Calculated properties

rev-vdW-DF2 on r2SCAN+rVV10 geometries predicts that one CO molecule in a-C:H with a hydrogen content of 36 at.% (simulation cell C<sub>96</sub>H<sub>54</sub>) (remark: not checked against measurements; the glass is a bond-switching model; for the intact gas, which may also react with the glass; in some cells a lower path may be missing) has an activation energy for permeation, from the gas phase to the top of the easiest path through the glass (median of 5 cells) of 1.71 eV and a migration barrier from the lowest-energy site to the highest saddle point on the most favorable path through the glass, median across 5 simulation cells of 1.65 eV.

r2SCAN+rVV10//rev-vdW-DF2 predicts that the dissociation of MoO<sub>2</sub>Br* into MoO<sub>2</sub>* and Br* on Si-terminated hexagonal MoSi<sub>2</sub>(10-11) (remark: the same calculation in rev-vdW-DF2 missed its lab check) has a forward barrier E<sub>a</sub>,fwd, referenced to the adsorbed reactant of 0.63 eV.